Calculated properties

DFT-r2SCAN gives the (100) surface of Ti2Pd3 [Cmcm] (21.1 Å film) a mean distance to the nearest neighbour of 2.626 Å, a distance between the film's outermost nuclei of 19.96 Å and a shortest distance between two atoms of 2.603 Å.